Calculated properties

We ran r2SCAN+rVV10 on rhombohedral HfBa4O6 (R-3c) and found that its atomic volume is 18.0 Å³ per atom.
When monoclinic ordered Hg0.0625Zn0.9375O (Cm) is calculated with r2SCANh, the atomic volume is 12.0 Å³ per atom.
When HfZr3 (P-6m2) is calculated with r2SCAN meta-GGA, the atomic volume is 22.9 Å³ per atom.
When CaCu2O4 (I41/a) is calculated with r2SCAN meta-GGA, the atomic volume is 10.9 Å³ per atom.